Simulation summary

## Sr₂RhAuN (space group P4/mmm, tetragonal)
PBEsol results
density of states within about 0.4 eV of the Fermi energy: 0.377 states/eV per atom
G_VRH: 39.12 GPa
Hill-averaged Young's modulus: 100.3 GPa
elastic constant C11: 120.3 GPa
elastic constant C12: 26.70 GPa
elastic constant C13: 37.97 GPa

## SrFeCoSi2, (100) film, about 12 Å thick, with Eu for the outermost Sr
PBEsol results
⟨d_NN⟩: 2.388 angstrom
thickness between the outermost atoms: 10.11 angstrom
shortest interatomic distance between a substituted site and the remainder of the film: 3.086 angstrom